First-principles data

single absorbed water molecule in amorphous InGaZnO<sub>4</sub> (as H2O or 2 OH), charge 0, as two hydroxyls, with O bonded to Ga at 1.96 Å, Zn at 2.12 Å, In at 2.40 Å, and O bonded to Ga at 1.98 Å, Zn at 1.99 Å by r2SCAN (remark: a learned potential made the glass) -> highest harmonic vibrational frequency of the defect atoms (host fixed) 3203 cm^-1, Bader charge averaged over those O atoms -1.29 e
oxygen interstitial (O_i) in amorphous Ga-Zn oxide with Ga:Zn = 1:1, charge -2, as an oxide ion, with O bonded to Zn at 1.96 Å, Zn at 2.03 Å, Zn at 2.05 Å, Ga at 2.17 Å by r2SCAN (remark: a learned potential made the glass) -> highest harmonic vibrational frequency of the defect atoms (host fixed) 548 cm^-1, Bader partial charge on that oxygen -1.29 e
F interstitial defect in amorphous In<sub>2</sub>O<sub>3</sub>, charge -1, as a fluoride ion, with F bonded to In at 2.21 Å, In at 2.34 Å by r2SCAN (remark: a learned potential made the glass) -> highest harmonic vibrational frequency of the defect atoms (host fixed) 329 cm^-1, Bader partial charge on that fluorine -0.81 e
substitutional N on the O site in amorphous In-Zn-O (In:Zn = 1:2), charge -1, as a nitride ion, with N bonded to Zn at 1.87 Å, Zn at 1.89 Å, Zn at 1.89 Å, Zn at 1.98 Å by r2SCAN (remark: a learned potential made the glass; in a larger cell the conduction band may take its electrons) -> highest harmonic vibrational frequency of the defect atoms (host fixed) 699 cm^-1, Bader partial charge on that nitrogen -1.47 e
one added water molecule (whole or as two hydroxyls) in amorphous In-Zn oxide (In:Zn = 2:1), charge 0, as two hydroxyls, with O bonded to Zn at 1.99 Å, In at 2.29 Å, In at 2.33 Å, and O bonded to Zn at 1.94 Å, Zn at 2.06 Å, In at 2.37 Å by r2SCAN (remark: a learned potential made the glass) -> highest harmonic vibrational frequency of the defect atoms (host fixed) 3696 cm^-1, Bader charge averaged over those O atoms -1.27 e
substitutional F on the O site in amorphous In-Ga-O (In:Ga = 1:1), charge -1, as a fluoride ion, with two electrons trapped near it, with F bonded to Ga at 1.88 Å, In at 2.13 Å by r2SCAN (remark: a learned potential made the glass) -> highest harmonic vibrational frequency of the defect atoms (host fixed) 458 cm^-1, Bader partial charge on that fluorine -0.79 e
interstitial O in amorphous In-Ga-Zn oxide (In:Ga:Zn = 3:2:1), charge -2, as an oxide ion, with O bonded to Ga at 1.89 Å, Ga at 1.97 Å, In at 2.12 Å by r2SCAN (remark: a learned potential made the glass) -> highest harmonic vibrational frequency of the defect atoms (host fixed) 556 cm^-1, Bader partial charge on that oxygen -1.31 e
substitutional N on the O site in amorphous Ga-Zn-O (Ga:Zn = 2:1), charge -1, as a nitride ion, with N bonded to Ga at 1.86 Å, Ga at 1.86 Å, Ga at 1.89 Å, Zn at 2.05 Å by r2SCAN (remark: a learned potential made the glass) -> highest harmonic vibrational frequency of the defect atoms (host fixed) 818 cm^-1, Bader partial charge on that nitrogen -1.62 e